Computed values

## diamond (C), at 2 GPa
SCC-DFTB (tight binding) results
effective mass of electrons: 0.37 m_0
expt.: C (diamond, Fd-3m) at ambient pressure: electron mass 0.386 m_e (single crystal, conductivity, time-resolved cyclotron resonance)

## Sc2Se3 (scandium selenide) in Pnma, orthorhombic, -1% biaxial strain in the (100) plane
r2SCAN results
effective mass of electrons: 0.54 m_0

## Mg2Cd2SeTe3 in Fmm2, orthorhombic
PBEsol results
effective mass of electrons: 0.12 m_0

## In2GeSiO7 in Cm, +3% biaxial strain in the (001) plane, other dimensions held
r2SCAN results
effective mass of electrons: 0.30 m_0

## Zn2InAl3O8 (zinc indium aluminum oxide) in R-3m, rhombohedral, +3.6% shear strain between [1-100] and [0001]
PBEsol results
effective mass of electrons: 0.30 m_0

## LuYAl2O6 (lutetium yttrium aluminum oxide) in P4/mmm, tetragonal, at 3 GPa
PBEsol results
effective mass of electrons: 0.44 m_0

## Li2BiAsF12 in P-1, triclinic, +0.5% uniaxial strain along [001]
PBE results
remark: doubtful
effective mass of electrons: 2.02 m_0

## 14H-SiC in P3m1, trigonal, +0.8% uniaxial strain along [1-100]
GFN1-xTB (tight binding) results
remark: doubtful
effective mass of electrons: 0.62 m_0
expt.: unstrained SiC (6H, P63mc): electron mass 0.61 m_e

## SnGeSe2 in Pmc21, orthorhombic, +0.75% biaxial strain in the (001) plane
LDA results
effective mass of electrons: 0.25 m_0

## GeSiO4 in Cmmm
PBE+U results
effective mass of electrons: 0.33 m_0

## W4Se7Te in Cm, monoclinic, +0.8% uniaxial strain along [010]
GFN1-xTB (tight binding) results
remark: doubtful
effective mass of electrons: 0.60 m_0

## In3GaO6 in R3, +2% biaxial strain in the (0001) plane, other dimensions held
r2SCAN results
effective mass of electrons: 0.18 m_0

## Na3OI in Pm-3m, cubic
mBJ results
effective mass of electrons: 0.40 m_0

## HgMg3S3Se in P3m1, trigonal
PBE results
effective mass of electrons: 0.15 m_0

## Ba2ZrSnO6 (barium zirconium tin oxide) in P4/mmm, tetragonal, -2.4% biaxial strain in the (001) plane
PBEsol results
effective mass of electrons: 0.32 m_0

## ScGa2AlN4 (scandium gallium aluminum nitride) in Cm, monoclinic
PBE results
effective mass of electrons: 0.25 m_0

## SnGe3Se2S2 in Pm, monoclinic, -1.5% biaxial strain in the (001) plane
PW91 results
effective mass of electrons: 0.21 m_0

## MgCd3Zn4O8 in P3m1, +2% biaxial strain in the (0001) plane, other dimensions held
PBEsol results
effective mass of electrons: 0.09 m_0

## InAl3O6 (indium aluminum oxide) in R3, rhombohedral
r2SCAN results
effective mass of electrons: 0.39 m_0

## β-NbNO, +3% biaxial strain in the (001) plane
r2SCAN+rVV10 results
remark: doubtful
effective mass of electrons: 1.41 m_0

## WSeO6 in P21, monoclinic
PBE results
effective mass of electrons: 0.84 m_0

## InB2AlN4 in P-4m2, tetragonal
PBE results
effective mass of electrons: 0.37 m_0

## B5P4Sb in Imm2, orthorhombic
PBE results
remark: doubtful
effective mass of electrons: 0.31 m_0

## RbCuTiN2 in P-4m2, +3% uniaxial strain along [100]
PBE results
effective mass of electrons: 0.41 m_0

## Li2CaMgP2O8 in P-3, trigonal
PBE results
effective mass of electrons: 0.50 m_0

## KLaSn2O6 in P4/mmm, +0.5% biaxial strain in the (001) plane
PBE results
effective mass of electrons: 0.19 m_0

## Sn3Ge3N8 in P-6, hexagonal, +2% uniaxial strain along [1-100], other dimensions held
PBEsol results
remark: doubtful: the differences between the cells may be largely numerical noise or rounding
effective mass of electrons: 0.15 m_0

## In2ScGa2AlN6 in Cm, monoclinic, -0.5% uniaxial strain along [001]
PBEsol results
effective mass of electrons: 0.20 m_0

## K2AgBi in Cmcm, +1.5% uniaxial strain along [100]
PBEsol results
effective mass of electrons: 0.16 m_0

## Tl2MgZnH6 (thallium magnesium zinc hydride) in Fm-3m, cubic
PBEsol results
effective mass of electrons: 0.24 m_0

## Tl2As2TiS6 in P-3
PBE results
remark: doubtful
effective mass of electrons: 1.00 m_0

## W2Mo2S7Se in P3m1
GFN1-xTB (tight binding) results
effective mass of electrons: 0.88 m_0